Q: What does r²SCAN give for the (20-21) Co1 Fe4 Nd1 surface in P-6m2?
A: The surface energy is 1.95 J/m2.